First-principles data

DFT-r2SCAN run on AgGaSe2 (R-3m), on the lattice of AgInSe2 finished: ⟨dNN⟩ = 2.772 angstrom, mean Ga-site bond distance (CN = 6) = 2.713 angstrom